DFT results

BaF (barium monofluoride) [No. 217] | r2SCAN | average Bader volume per Ba atom 52.0 Å³ | average Bader volume per F atom 16.3 Å³
ErCo3B2 [No. 191] | r2SCAN | average Bader volume per Er atom 13.3 Å³ | average Bader volume per Co atom 11.1 Å³ | average Bader volume per B atom 8.3 Å³
ThMn12 [No. 119] | r2SCAN | average Bader volume per Th atom 23.8 Å³ | average Bader volume per Mn atom 15.6 Å³
V6O11 [No. 2] | r2SCAN+U | average Bader volume per V atom 7.3 Å³ | average Bader volume per O atom 11.7 Å³